| compound | symmetry | system | functional | remark | result |
|---|---|---|---|---|---|
| MgYSc4 | P4/mmm | La substituting for Y, 1 in every 4 substituted | r²SCAN+SOC | - | DOS within ~0.4 eV of EF 1.489 states/eV per atom |
| La2IrRhP2O2 | P-4m2 | neutral O vacancy (site 2 of 2), supercell of 32 atoms | LDA | - | DOS within ~0.4 eV of EF 0.507 states/eV per atom |
| BaAu3Ge | C2/m | - | r²SCAN+rVV10 | - | DOS within ~0.4 eV of EF 0.362 states/eV per atom |
| Y2NiZn7 | P-4m2 | neutral Zn vacancy (site 4 of 5), supercell of 30 atoms | HSE | - | DOS within ~0.4 eV of EF 0.476 states/eV per atom |
| RuPt14Pd | P4/mmm | neutral Pt vacancy (site 5 of 5), 32-atom cell | r²SCAN | - | DOS within ~0.4 eV of EF 1.359 states/eV per atom |
| L12 Fe3Pt | Pm-3m | Cd substituting for Pt, 1 in every 8 substituted | r²SCAN | - | DOS within ~0.4 eV of EF 0.823 states/eV per atom; spin polarisation in the vicinity of the Fermi level -71.95 %; total magnetic moment per cell 71.42 μB; largest on-site spin moment 2.937 μB |
| PtCu2Al2 | P3m1 | neutral Cu-on-Al antisite (9-fold site), 30-atom cell | GGA-PBEsol | - | DOS within ~0.4 eV of EF 0.357 states/eV per atom |
| TiMo3Se8 | P-6m2 | neutral Ti interstitial, 36-atom cell | r²SCAN | doubtful: the cells may differ in a second way, such as a distortion that only some of them made, so their differences needn't come from the stated change | DOS within ~0.4 eV of EF 0.362 states/eV per atom |
| BaCaCuAl | R3m | - | r²SCAN | - | DOS within ~0.4 eV of EF 0.849 states/eV per atom |
| AuCu3 | Pmmm | neutral Cu vacancy (next to 2 Au and 10 Cu), supercell of 32 atoms | HSE | - | DOS within ~0.4 eV of EF 0.234 states/eV per atom |
| AuInSn | Cm | - | HSE | - | DOS within ~0.4 eV of EF 0.320 states/eV per atom |
| Sn3Te | P4/mmm | - | r²SCAN+SOC | - | DOS within ~0.4 eV of EF 0.418 states/eV per atom |
| MoCu3Se4 | P-43m | neutral antisite Cu on the Se sublattice, supercell of 32 atoms | vdW-DF-cx | - | DOS within ~0.4 eV of EF 0.609 states/eV per atom |
| Li2ScMnS4 | P2/m | neutral antisite Li on the Mn sublattice, supercell of 32 atoms | HSE | - | DOS within ~0.4 eV of EF 0.022 states/eV per atom; spin polarisation in the vicinity of the Fermi level 78.82 %; total magnetic moment per cell 10 μB; largest on-site spin moment 3.998 μB |
| RhCoNi4Al6 | Pmm2 | neutral antisite Co on the Al sublattice (next to 6 Al, 2 Co, 4 Ni and 2 Rh), supercell of 24 atoms | r²SCAN+rVV10 | - | DOS within ~0.4 eV of EF 0.457 states/eV per atom; spin polarisation in the vicinity of the Fermi level -12.88 %; largest on-site spin moment 1.866 μB |
| Pt2Al | Fm-3m | Ir substituting for Pt, 1 in every 16 substituted | r²SCAN+SOC | - | DOS within ~0.4 eV of EF 0.342 states/eV per atom |
| Pt3S2Se2Te2 | Cm | - | rVV10 | doubtful: it relaxed to a cell whose proportions differ from the given one's by over 8% | DOS within ~0.4 eV of EF 0.323 states/eV per atom |
| Au8CdCu5Zn2 | Cm | close dopant pair | r²SCAN | - | DOS within ~0.4 eV of EF 0.292 states/eV per atom; binding energy Eb of the defect pair (negative for attraction) -0.215 eV |
| BaPt3Cu2 | P6/mmm | - | vdW-DF2 | - | DOS within ~0.4 eV of EF 0.494 states/eV per atom |
| ThFe2Si2 | I4/mmm | - | r²SCAN | - | DOS within ~0.4 eV of EF 0.617 states/eV per atom |
| PdAu2In | I-4m2 | neutral In vacancy, supercell of 32 atoms | r²SCAN+SOC | - | DOS within ~0.4 eV of EF 0.328 states/eV per atom |
| La3IrAu | Cmcm | neutral Ir vacancy, supercell of 30 atoms | r²SCAN+SOC | - | DOS within ~0.4 eV of EF 1.017 states/eV per atom |
| La3Rh2CuIn3 | P31m | - | GGA-PBEsol | - | DOS within ~0.4 eV of EF 0.658 states/eV per atom |
| ScAuSi | P-6m2 | neutral O interstitial, supercell of 24 atoms | GGA-PBEsol | doubtful: the average over energy may be far from the value at the Fermi level itself, and can even change the other way | DOS within ~0.4 eV of EF 0.432 states/eV per atom |